First-principles data

With r²SCAN, we obtain for a Ga atom (bonded to 4 O; 3.58 Å from the defect) at an O vacancy holding one H (charge -1; as H on metal; the missing O was bonded to 3 Ga and 1 Zn; nearest metals Ga at 1.6 Å, Ga at 1.7 Å, Ga at 2.3 Å, Zn at 2.6 Å and Ga at 3.4 Å) in amorphous oxide of Ga and Zn in the atomic ratio 5:1 (remark: such values missed their lab check; a learned potential made the glass; metals trap two of the electrons) a ⁷¹Ga quadrupole coupling C_Q (eQV_zz/h) of 20.6 MHz and an asymmetry ηQ of the quadrupole coupling tensor of 0.32.